DFT results

PN2F5 [Immm] by DFT-LDA -> calculated Eg 6.68 eV
Pb5Sr3O8 [I4mm], cell parameters taken from Ba3Pb5O8 by TASK -> calculated Eg 2.75 eV
ScY3O6 [R-3], external pressure of 8 GPa by HSE -> calculated Eg 6.47 eV
Pt3TaSe8 [C2/m], external pressure of 8 GPa by HSE06+D3(BJ) -> calculated Eg 0.00 eV
Hf3SiC [Cmcm], under biaxial strain of -2.4% in the (001) plane by GGA-PBEsol -> calculated Eg 0.00 eV
In3GaAl2As6 [Cm], -1.2% biaxial strain in the (001) plane by HSE -> calculated Eg 1.28 eV
Zr2Si [I4/mcm], -1.2% uniaxial strain along [110] by GGA-PBEsol -> calculated Eg 0.00 eV; vs observed: unstrained Zr2Si (tetragonal, I4/mcm): band gap 0 eV (metallic, no gap)
HgMg5O6 [C2/m] by HSE -> calculated Eg 3.02 eV
HfSn3S7Se [R3m], -1.6% biaxial strain in the (0001) plane by HSE -> calculated Eg 1.42 eV
OsAc2NaSe6 [Fm-3m] by r²SCAN+SOC -> calculated Eg 0.00 eV
Co4ZnMgS8 [F-43m], under biaxial strain of -1% in the (111) plane by evGW@r²SCAN (remark: doubtful: the k-points may have missed a band edge, or a crossing of bands) -> calculated Eg 1.72 eV
cubic gallium mononitride by CAM-B3LYP -> calculated Eg 6.08 eV; vs observed: band gap 3.3 eV (zincblende, 0 K, direct)
Fe2PdCo5 [R3m] by GGA-PBEsol -> calculated Eg 0.00 eV
Zr2N2O [C2/m] by HSE -> calculated Eg 2.90 eV
NaCs2SbO4 [I-4] by HSE -> calculated Eg 4.50 eV
Nb4Ta3Hf [Cmmm] by HSE -> calculated Eg 0.00 eV
CsGeTaS5 [P-1], under biaxial strain of +3.6% in the (001) plane by HSE -> calculated Eg 2.04 eV; vs observed: unstrained CsGeTaS5 (triclinic): band gap 1.99 eV
Ge3InO [Cmcm] by r²SCAN -> calculated Eg 0.00 eV
tungsten(VI) sulfide (WS3) [Pm-3m], uniaxially strained by -0.5% along [111] by DFT-LDA -> calculated Eg 0.00 eV
cobalt dinitride (CoN2) [P2_1/c], cell parameters taken from IrN2 by HSE -> calculated Eg 0.00 eV
SrLiP [P63/mmc], on the lattice of SrLiAs by r²SCAN0 -> calculated Eg 3.00 eV
InCaI3 [P2_1/m] by r²SCAN+rVV10 -> calculated Eg 2.97 eV
C22H18N4O6S2 [P2_1/c], +1.5% [100] uniaxial strain, lateral dimensions fixed by CAM-B3LYP (remark: doubtful: the k-mesh, or the interpolation on it, may be too coarse) -> calculated Eg 4.49 eV
Sr2WTiO6 [C2/m] by HISS -> calculated Eg 0.00 eV